DFT results

- Li$_{7}$NbO$_{6}$ [P1, #1]: HSE06, of the electrons alone, at long wavelengths refractive index anisotropy (Δn) 0.030, refr. index 1.807
- K2O8RbTbV2 [P-3m1, no. 164]: DFT-r2SCAN (remark: 4f levels left out) calculated energy gap 3.79 eV